crystal	system	method	remark	⁶⁷Zn quadrupolar coupling constant C_Q [MHz]
amorphous InGaZnO4 of low density (4.75 g/cm³)	Zn atom (bonded to 4 O; 2.47 Å from the defect) at interstitial H (charge -1; as a hydroxyl; nearest metals Zn at 2.5 Å, In at 2.8 Å, Ga at 2.9 Å, In at 2.9 Å and Ga at 3.5 Å)	LAK on r²SCAN geometries	such values missed their lab check; a learned potential made the glass; it may ionize in a larger cell; metals trap two of the electrons, and in HSE06 such forms are almost never as stable as charge +1; includes a lasting rearrangement of the glass	-12.7